First-principles data

Calculations on Au₂HgSiSTe₂Se (No. 8) with sX-LDA (remark: doubtful: it includes the strain energy of another functional's geometry) yield an energy relative to the composition-weighted average of Au₂HgSiSSe₃ and Au₂HgSiSTe₃ in their Cm forms of 4.579 meV atom⁻¹.